Computed values

optB88-vdW//r2SCAN+rVV10 run on clean (0001) facet of Ru, reaction Ru(EtCp)(dmpd) → C14H19Ru* + H* (by C-H scission; Ru(EtCp)(dmpd) = (2,4-dimethylpentadienyl)(ethylcyclopentadienyl)ruthenium) at a full inhibitor layer of butanethiol (bound by BuSH → C4H9S* + ½ H2; 5.7 per nm²), less one molecule per cell,, simulation cell cross-section 1.57 nm² (remark: not checked against measurements) finished: reaction energy (from the separated reactants to the adsorbed products) = 1.57 eV
optB88-vdW//rev-vdW-DF2 run on the reaction CH2C(O)CHCCH* → CH2CCHCCH* + O* on Mo(110) (remark: not checked against measurements) finished: reaction energy (each species adsorbed separately) = -1.29 eV